Simulation summary

MnPt5Fe2 (space group No. 139) by PET-OMat-S (machine-learned potential) (remark: not the ground state) -> K0 205 GPa
Al7As6Sb (space group No. 160) by PET-OMAD-S+D3(BJ) (machine-learned potential) -> K0 69 GPa
BaSr2Bi2 (space group No. 164) by GGA-PBEsol -> K0 26 GPa
Ga5P4Sb (space group No. 44) by GFN1-xTB (tight binding) -> K0 66 GPa
Cd5NiO6 (space group No. 12) by PET-OMat-S (machine-learned potential) -> K0 130 GPa
Ca3Cd6BiSb2 (space group No. 12) by PET-OMat-S (machine-learned potential) -> K0 39 GPa
Mg2Cd2ZnS5 (space group No. 8) by GGA-PBEsol -> K0 62 GPa
YLuGa2Te6 (space group No. 8) by HSE06+D3(BJ) -> K0 32 GPa
Pd2AuCu2 (space group C2/m) by EAM (force field) -> K0 154 GPa
FeCo2Pd (space group No. 99) by EAM (force field) -> K0 173 GPa
KNaYScS4 (space group No. 10) by GGA-PBEsol -> K0 50 GPa
Pt3Au2Cu (space group No. 164) by MACE-MPA-0 (machine-learned potential) -> K0 201 GPa
GaAlB2N4 (space group No. 6) by r²SCAN -> K0 270 GPa
CaNbP2 (space group No. 166) by GGA-PBEsol -> K0 103 GPa
Mg3HgTe4 (space group No. 215) by GGA-PBEsol -> K0 37 GPa
MnBi2O6 (space group No. 162) by HSE06 (remark: not the ground state; doubtful) -> K0 109 GPa